r2SCAN on HSE06 geometries run on wurtzite GaN in P6₃mc, hexagonal, potassium substituting for gallium (K_Ga), charge +1, spin 3/2, about Cs symmetry, nucleus: N with 3 Ga at 1.94 to 1.96 Å and 1 K at 2.36 Å, with the most spin, mean of 3 alike (remark: a state with opposed spins is lower; the ground state is unsure) finished: ¹⁴N NQCC = 3.54 MHz, N↑ − N↓ in the atom's Voronoi cell = 0.774 electrons
HSE run on w-AlN, vacancy–germanium complex (Vac_Al–Ge_Al), charge -1, spin 1/2, about Cs symmetry, nucleus: N with 3 Al at 1.79 to 1.80 Å, 3.4 Å from the atom with the most spin, mean of 2 alike (remark: the sign means little, as η is near 1) finished: ¹⁴N NQCC = -0.49 MHz, electric field gradient asymmetry parameter = 0.99
r2SCAN on HSE06 geometries run on β-Si3N4 in P63/m, Nb on Si's site, charge -1, spin 1, about Cs symmetry, nucleus: N with 2 Si at 1.66 to 1.67 Å and 1 Nb at 2.02 Å, 2.02 Å from the atom with the most spin, mean of 2 alike finished: ¹⁴N NQCC = 1.24 MHz, N↑ − N↓ in the atom's Voronoi cell = 0.091 electrons
DD-PBE0 on HSE06 geometries run on h-BN, beryllium–boron complex (Be_B–B_N), at the measured lattice, charge 0, spin 1/2, about Cs symmetry, nucleus: N with 3 B at 1.45 to 1.47 Å, 2.51 Å from the atom with the most spin, mean of 2 alike (remark: the sign means little, as η is near 1) finished: ¹⁴N NQCC = 0.26 MHz